HSE06 on r2SCAN geometries predicts that a Ga atom (bonded to 4 O; to 5 O without the defect; 2.20 Å from the defect) at an O vacancy (charge 0; the missing O was bonded to 1 In, 1 Ga and 2 Zn; nearest metals Zn at 2.1 Å, Ga at 2.2 Å, In at 2.3 Å, Zn at 2.4 Å and Zn at 3.0 Å) in underdense amorphous InGaZnO4 of density 4.75 g/cm³ (remark: such values missed their lab check; a learned potential made the glass) has a quadrupole coupling C_Q of ⁷¹Ga of 27.9 MHz.